DFT results

rhombohedral PbGa4Si [R3m], magnesium at the lead position (MgPb), on 1 of 4 sublattice sites by DFT-PBEsol → density of states within about 0.4 eV of the Fermi level 0.408 states/eV per atom
(11-20) rhombohedral ordered AlP0.25As0.5Sb0.25 surface [R3m], 4.1 Å thin film by DFT-PBE → ionization energy 5.57 eV
Fe2Ni3 [C2/m] by EAM (force field) → shear modulus (Hill average) 112.6 GPa, Young's modulus (Hill average) 292.2 GPa, Poisson's ratio (Hill average) 0.297, longitudinal speed of sound in a polycrystal 6.581 km/s, transverse speed of sound in a polycrystal 3.534 km/s, elastic Debye temperature 534.8 K
PtPdSi2 [Pmn21], (100) surface, 7.1 Å film by DFT-PBEsol → work function 4.82 eV
monoclinic ordered Ge1.5Sn1.5N4 [Pm], antimony at the germanium position (SbGe) (site 1 of 3), on 1 of 6 sublattice sites by DFT-PBEsol → lattice constant a 8.533 Å, lattice constant b 3.319 Å, lattice constant c 8.511 Å, mean distance from the doped site to its 4 nearest neighbours 2.031 Å, change in volume per atom 3.167 %
InAs, (110) film, about 13 Å thick, with Sb for the outermost As by DFT-PBE → calculated smallest direct gap 0.266 eV
trigonal SnSTe [P3m1], ultrathin sheet, 2-layer slab by DFT (LDA) → work function 5.02 eV
W6MoN7 [Cm], neutral N vacancy (site 4 of 7), 42-atom cell, from the pure elements by SevenNet-0 (machine-learned potential) → formation energy 0.94 eV